First-principles data

Crystal  Space group  Case  Method  Remark  Result
Al₂O₃ (amorphous)  -  reaction Al-O + HCl → Al-Cl + H-O of one molecule with one Al-O bond, product of attack at the Al of one AlO4 unit, on a typical 1.79 Å bond whose leaving O was shared by 3 Al at 125° and 134° to it  r2SCAN+rVV10  a learned potential made the glass; other bonds change too; the molecule falls apart with no barrier  net Bader charge of the aluminum atom under attack 2.48 e; Bader charge q(O) of the leaving atom -1.54 e; partial charge (Bader) on the molecule's Cl -0.84 e; QTAIM charge of the transferred H atom 0.65 e
gas-phase ion-pair formation e⁻ + Mn(iPr-amd) → Mn⁺ + iPr-amd⁻ + e⁻  -  iPr-amd: N,N'-diisopropylacetamidinato  PBE0-D3(BJ)//ωB97X-D3(BJ)  not checked against measurements  Eth (thermochemical, 0 K) 8.27 eV
(2×1)-reconstructed Si(100) surface with each dimer atom capped by one H  -  C atom (in C13H17HfO; bonded to 3 H and C; 3.8 Å above the adsorbate-free surface's top heavy atom) of the adsorbed product of the step Si-H* + Hf(MeCp)2Me(OMe) → Si-Hf(MeCp)2(OMe)* + CH4, adsorbate coverage of 0.85 per nm²  r2SCAN+rVV10  the product may have lower forms  C-H bond distance 1.09 Å; C–C bond length 1.49 Å
reaction AlCl* → Al* + Cl* on Al-terminated θ-CuAl2(001)  -  -  optB88-vdW//rev-vdW-DF2  this method puts whole depositions too far uphill  ΔEr (each adsorbed species calculated separately) -0.29 eV
bare RuAl (110) substrate  -  surface Ru atom (bonded to 6 Al and 4 Ru, and to Ti of the adsorbate; 0.2 Å below the adsorbate-free surface's top heavy atom) beside intact adsorbed TiCl4, adsorbate coverage of 1.00 per nm²  PBEsol ΔSCF on r2SCAN+rVV10 geometries  its lab check passed, but had no case like this; partly dissociated, with a bond stretched by over 18%; its calibration, in a metal, may not carry over; at best metastable, as a reacted form is lower  Fermi-referenced Ru 3d5/2 XPS binding energy calibrated to a single measured peak 279.11 eV
amorphous HfO₂ at zero adsorbate coverage  -  reaction Hf* + CH3COOH(g) → Hf(CH3COO)* + H* (on O) at a top Hf atom (originally bonded to 5 O), 1.19 nm² surface cell  RPBE//r2SCAN+rVV10  not checked against measurements; one patch of a glass that a learned potential made  ligand uptake energy (negative = exothermic) -1.34 eV
loss of H⁺ from [WO(OH)₂(H₂O)₃]⁺ to give [WO(OH)₃(H₂O)₂] in water  -  -  ωB97M-V/SMD//B3LYP-D4 with 12 explicit outer waters  this method missed its lab check; the method's mean absolute error on like measurements is 1.6 log units  negative base-10 logarithm of the acid dissociation constant at 25 °C 2.3; standard Gibbs free energy of reaction at 25 °C 13.0 kJ mol⁻¹
Pd₂B (palladium boride)  Pnnm  -  DFT (PBEsol)  not checked against measurements  ballistic-limit conductance per cross-sectional area, current crossing the (111) plane 0.559 ×10¹⁵ S/m²; orientation-averaged ballistic conductance per unit area 0.633 ×10¹⁵ S/m²